First-principles data

| formula | symmetry | functional | result |
|---|---|---|---|
| La₃As₂Cl(010) slab | Immm | r²SCAN | surface energy 0.62 J/m² |
| BiSrLi | Pnma | r²SCAN | mass density 5.79 g cm⁻³; signed distance to the hull of all other phases (positive above) -77 meV per atom; atomisation energy per atom 2.89 eV/atom |